Crystal; Space group; Case; Theory; Remark; Calculated band gap [eV]; lab value
Ga2SbP2As; Pmm2; -; HSE06; -; 0.00; -
Rb2GeBr2I2; I4/mmm; under biaxial strain of +1% in the (001) plane; LAK; -; 1.64; -
hexagonal Co3N; -; under biaxial strain of -1.5% in the (11-20) plane; HSE06; -; 0.00; -
zircon GdVO4; -; uniaxial strain ∥ [001]: -2.4%, transverse dimensions constant; HSE06; -; 4.52; -
SnSb2O6; C2/c; -; PBEsol; -; 0.00; -
PNO2F6; C2/m; -; AK13; -; 3.29; -
YGaCO; P63mc; -; HSE06; -; 2.50; -
anatase HfO2; I41/amd; -; GW (G₀W₀@PBEsol); -; 6.45; HfO2 (phase not stated): band gap = 5.65 eV (indirect)
C12H8AgN5Se3; C2; -; LDA; -; 0.37; -
SrP; C2/m; -; HSE06; -; 0.00; -
In3Ga3P2As4; P3m1; -; PBE0; -; 1.50; -
Au5Sn4Bi; P3m1; -; r2SCAN; -; 0.00; -
GeSi3O8; Cmmm; with the lattice vectors of SnSi3O8; GW (G₀W₀@r2SCAN); -; 5.55; -
CaPb2S3; P-3m1; -; HISS; -; 1.89; -
PdAg2Se; Cmcm; under biaxial strain of -2.25% in the (001) plane; HSE06; -; 0.00; -
CaCr2S4; P2/m; spins 120° spiral; HSE06; -; 2.09; -
Nb4WCr3N4; Amm2; +1% [100] uniaxial strain; r2SCAN; -; 0.00; -
Sr2SnSb2; Cmc21; -; vdW-DF-cx; doubtful: the gap is so narrow that the bands may be crossed or inverted; 0.12; -
Al2TaC2; C2/c; -; HSE06; -; 0.00; -
AsS2; P-3m1; -; vdW-DF3-opt2; -; 0.00; -
Hf3NbCN2; Imm2; +0.5% [001] uniaxial strain; PBEsol+DMFT; -; 0.00; -
K2SrPbI6; Fm-3m; -; PBEsol; -; 3.06; -
Ga3AlPAs3; P3m1; +2% biaxial strain in the (10-10) plane, other dimensions held; GW (G₀W₀@PBEsol); -; 1.37; -
CaAl2Te4; P-42m; -; mBEEF; -; 1.76; -
Lu3O8; P-62m; -; HSE06; -; 0.00; -
Mn2CrSnS6; R3; -; HSE06; -; 0.00; -
Hg2ZnSe2Te; I-4m2; -; r2SCAN; -; 0.00; -
COS; R3m; -; r2SCAN+rVV10; -; 4.98; -
In2GaAlN4; Imm2; under biaxial strain of +1% in the (001) plane; PBEsol; -; 0.36; -
C28H16N2; C2/c; -; DD-RSH-CAM; -; 3.24; -
KCdN3O6; R3; -; PBEsol+U; -; 2.16; -
MgIr2O6; P-421m; -; LAK; -; 0.00; -